[r²SCAN+rVV10] low-cristobalite SiO₂(101) (single-silanol coverage: 4.9 nm⁻²), band of the antisymmetric Si-O stretch of O bonded to two Si (one mode per cell) at the reacting site after the step O-H* + Si(nPr)(OMe)3 → O-Si(OMe)3* + C3H8, 1.6 nm² cell (remark: the product may have lower forms): mean length of the stretching bonds = 1.612 Å, Cartesian force constant between the bond's two atoms (along the bond) = 26.8 eV/Å²